DFT results

Calculations on the (0001) face of β-Ge$_3$N$_4$ (P6$_3$/m, no. 176) (4.6 Å thick film) with HSE06@PBE yield an electron affinity of 5.4 eV.
Calculations on trigonal Ti$_2$S$_3$Te (P3m1, no. 156) with LDA yield a formation energy of -1.2 eV per atom.